DFT results

Within PET-OMat-S (machine-learned potential), AgCu2Ru5 (Cm) is found to have an energy of formation of 0.3 eV/atom.